Ga2Se2S3 (Cm) by DFT-PBEsol (remark: doubtful) → direction-averaged hole mass mh (harmonic mean) 0.948 mₑ
tetragonal Ti3Pd5 (P4/mmm), Li-on-Ti substitution (Li_Ti) (next to 9 Pd and 5 Ti), 1 out of 12 by r2SCAN+rVV10 → energy of substitution 0.70 eV
monoclinic Sr3In8Sn3 (C2/m), neutral In vacancy (V_In) (5-fold site), 28-atom supercell by DFT-PBEsol → average outward movement of the atoms coordinating the defect site -0.584 Å, greatest distance moved by any host atom 1.343 Å
NaCl-type cerium monoantimonide, (110) slab, 11.1 Å thick by DFT-HSE06 (remark: doubtful) → WF 3.65 eV